Simulation summary

Calculations on a zinc divacancy (VZn–VZn) in InGaZnO4 [#10] (Ga and Zn ordered in rows, charge -1, spin 1/2, about C1 symmetry, nucleus: Ga with 4 O at 1.83 to 1.88 Å, 3.96 Å from the atom with the most spin) with DD-PBE0 on HSE06 geometries (remark: the isotropic part lacks core polarization) yield an isotropic hyperfine parameter a(⁶⁹Ga) of 0.52 MHz and a dipolar hyperfine coupling T(⁶⁹Ga) (A∥ = A_iso + 2T) of 0.50 MHz.